{"formula": "Si diffusion in bulk W", "xc": "r2SCAN meta-GGA", "remark": "this method missed its lab check", "Em of the substitutional Si–W vacancy pair [eV]": 2.02}